First-principles data

r2SCAN meta-GGA predicts that Fe1 H6 Sr2 in Fm-3m, No. 225 has a decomposition energy per H2 released of 1.26 eV per molecule and a first-step weight loss due to H2 release of 0.85 %.

r2SCAN meta-GGA gives B1 H5 Na2 in Cm, No. 8 (remark: the crystal is unstable) a decomposition energy per H2 released of 0.64 eV per molecule.